Calculated properties

a free-standing (001) film of 3 cation layers cut from polar orthorhombic (Pca21) ZrO2, polar axis c, bare
functional: r2SCAN+rVV10
remark: not checked against measurements; it may have no barrier to the lower form; only metastable
mean bond length of O bound to 2 cations (at the polarization's negative face): 1.96 Å
mean Bader charge of O bound to 2 cations (at the polarization's negative face): -1.18 e
mean bond length of O bound to 3 cations (at the polarization's negative face): 2.20 Å
mean Bader charge of O bound to 3 cations (at the polarization's negative face): -1.34 e

a free-standing (201) film of 12 cation layers cut from antipolar orthorhombic (Pbca) Hf0.5Zr0.5O2, indexed on a 10.0 × 5.2 × 5.1 Å cell, Hf and Zr in alternate planes, bare
functional: r2SCAN+rVV10
remark: not checked against measurements
mean bond length of O bound to 2 cations (at the surface): 2.05 Å
mean Bader charge of O bound to 2 cations (at the surface): -1.33 e
mean bond length of O bound to 3 cations (at the surface): 2.13 Å
mean Bader charge of O bound to 3 cations (at the surface): -1.31 e

a free-standing (100) film of 6 cation layers cut from α-PbO2-type (Pbcn) GeO2, indexed on a 4.3 × 5.3 × 4.8 Å cell, with 1 H2O taken up on each face per 25 Å² cell
functional: r2SCAN+rVV10
remark: not checked against measurements
mean bond length of O bound to 2 cations (at the surface): 1.79 Å
mean Bader charge of O bound to 2 cations (at the surface): -1.21 e
mean bond length of O bound to 3 cations (at the surface): 1.89 Å
mean Bader charge of O bound to 3 cations (at the surface): -1.30 e
mean bond length of OH bound to 1 cation (at the surface): 1.79 Å
mean Bader charge of OH bound to 1 cation (at the surface): -0.62 e